Calculated properties

We ran r2SCAN on Sc7GaN7 (P4/nmm, #129) and found that its energy of formation is -1.97 eV/atom.
When RbY3(CN2)5 (C2/c, #15) is calculated with HSE06, the theoretical least direct gap is 4.45 eV.
We ran r2SCAN on the MnAu6Al2 (310) surface (C2/m, #12) (slab: large) and found that its adsorption energy of H by r2SCAN is -0.05 eV, its adsorption energy of CO by r2SCAN is -0.63 eV and its adsorption energy of H less that of CO by r2SCAN is 0.58 eV.
When KSiAsTe (Pca21) is calculated with the study of doping limits (r²SCAN, against HSE06's band edges), the n-type doping limit below the conduction-band bottom is 0.29 eV.
We ran the study of a defect (r²SCAN+rVV10, against HSE06's band edges) on H_i in Cs2AgBiSe3 (P2_13, #198) and found that its defect's formation energy in mid-gap, under the growth that favours it is 1.34 eV and its formation energy of interstitial H⁺ at the valence-band top is 0.28 eV.
We ran r2SCAN on the Sr2HfO4 (111) surface (Pbam, #55) (remark: on (111), next to O and Sr) and found that its barrier to splitting gaseous H2 in r2SCAN is 0.08 eV, its barrier to splitting adsorbed H2 in r2SCAN is 0.21 eV, its transition-state energy for splitting H2 in r2SCAN is 0.08 eV and its energy of H2's fragments side by side in r2SCAN is -0.22 eV.
We ran r2SCAN on the Y2Mn3Al9 (310) surface (Cmcm, #63) and found that its work function is 3.61 eV.
When HfRu3 (Cmcm) is calculated with r2SCAN, the energy of formation is -0.08 eV/atom.